| crystal | system | method | remark | segregation energy from a substitutional site in bulk Cu (negative if bound) (most stable site) [eV] |
|---|---|---|---|---|
| grain-boundary Pd in fcc Cu, S11 (113)[1-10] symmetric tilt boundary | 0.85 nm² per solute atom | RPBE | the same calculation in r2SCAN missed its lab check | -0.10 |